First-principles data

With r²SCAN, we obtain for Zr₃AlN (space group #63) (+3% uniaxial strain along [001], other dimensions held) a mean distance to the nearest neighbour of 2.413 Å, a shortest distance from Zr to its first shell of neighbours of 2.261 Å and a longest distance from Zr to its first shell of neighbours of 2.365 Å.
Calculations on CdSnCl₆ (space group #149) with GGA-PBEsol yield a shear modulus (Hill average) of 14.24 GPa, a Young's modulus (Hill average) of 37.36 GPa, an elastic constant C11 of 49.81 GPa, an elastic constant C12 of 22.26 GPa and an elastic constant C13 of 23.95 GPa.
With GGA-PBEsol, we obtain for Li₅AgO₄ (space group #12) an onset of strong absorption (10 per μm) of 2.089 eV, a reflectance at 589 nm of 28.41 %, a refractive index at 589 nm of 3.191, an extinction coefficient at 589 nm of 0.516, a refractive index at 193 nm of 1.441 and an extinction coefficient at 193 nm of 0.707.
With rev-vdW-DF2, we obtain for Ti₂Br₃ClI₂ (space group #6) a density of states within about 0.2 eV of the Fermi level of 0.760 states/eV per atom.
Calculations on RuI3 (space group R-3) with r²SCAN+rVV10 yield a density of states within about 0.2 eV of the Fermi level of 1.178 states/eV per atom.
With GGA-PBEsol, we obtain for Hg2Cd3SSe4 (space group R3m) a volume of 27.8 Å³/atom.
With GW (G₀W₀@r²SCAN), we obtain for Ga₄AlInN₆ (space group #65) a theoretical smallest direct gap of 2.527 eV.
With r²SCAN, we obtain for Cu3AlTe4 (space group I-42m) a lattice constant a of 5.909 Å, a lattice constant c of 11.99 Å, a density of 5.777 g/cm³, a mean distance to the nearest neighbour of 2.559 Å, a shortest distance from Te to its first shell of neighbours of 2.547 Å and a longest distance from Te to its first shell of neighbours of 2.633 Å.
With HSE, we obtain for IrCo₄Ag (space group #156) a volume of 13.6 Å³/atom.
Calculations on VZn₃ (space group #194) with r²SCAN yield a density of states within about 0.2 eV of the Fermi level of 0.815 states/eV per atom and a largest spin moment on one atom of 2.041 μB.
With r²SCAN, we obtain for Sr₂RuAlO₆ (space group #225) (+2% biaxial strain in the (001) plane, other dimensions held) (remark: not the ground state) a magnetic moment of 0.30 μB/atom.
With GGA-PBEsol, we obtain for La₂PdMgSb₂O₂ (space group #115) a formation energy of -1.91 eV/atom.
With GGA-PBEsol, we obtain for ScGaN2 (space group P3m1) (at 1.5 GPa) a static dielectric constant of 12.8.
Calculations on VCrB₄ (space group #51) with r²SCAN yield a volume of 7.8 Å³/atom.
With rev-vdW-DF2, we obtain for HfSe₂ (space group #166) a volume of 25.1 Å³/atom.
With r²SCAN, we obtain for NiPt₃O₈ (space group #164) (+1.5% biaxial strain in the (0001) plane) a hole mass (harmonic mean over directions) of 2.483 m_e.